According to DFT-r2SCAN, a Si DB (3 N back-bonds) with Sb on the Si site, Si3N4 on polar Al0.25Ga0.75N, near-interface (Si3N4/Al0.25Ga0.75N interface #2 (N-polar, (000-1)), 5.1 Å on the amorphous Si3N4 side) (remark: one site in one model; one charge is only metastable; the glass itself may hold the carrier; its depth differs with its charge; the same calculation in HSE06 missed its lab check) has a +1/0 CTL relative to the Al0.25Ga0.75N VBM of 0.63 eV. According to TASK, H interstitial near SiO2 on both polar faces of Al0.25Ga0.75N (within amorphous SiO2, 1.0 Å from interface 1 (Al0.25Ga0.75N (0001), metal face, against SiO2), bonding to 1 O for Q = +1 and to 1 Ga for Q = -1) (remark: one site in one model; the same calculation in HSE06 missed its lab check) has a +1/-1 CTL relative to the Al0.25Ga0.75N VBM of 2.19 eV. According to DFT-HSE06, interstitial O near the interface of Al2O3 on Al0.25Ga0.75N(0001) (3.8 Å into the amorphous Al2O3 from interface 1, the Ga face, (0001), of Al0.25Ga0.75N against Al2O3, bonded to 2 Al + 1 O at charge 0, bonded to 3 Al at charge -2) (remark: one site in one model; a metastable level; this method missed its lab check) has a 0/-1 CTL relative to the Al0.25Ga0.75N VBM of 1.74 eV, an E_C − E_t (0/-1, Al0.25Ga0.75N) of 1.98 eV, an E(0/-1) − E_V, with E_V of amorphous Al2O3 of 2.27 eV, a separation between the amorphous Al2O3 conduction-band edge and the 0/-1 trap level, E_C − E_t of 3.17 eV, a -1/-2 CTL relative to the Al0.25Ga0.75N VBM of 1.40 eV and an E_C − E_t (-1/-2, Al0.25Ga0.75N) of 2.32 eV.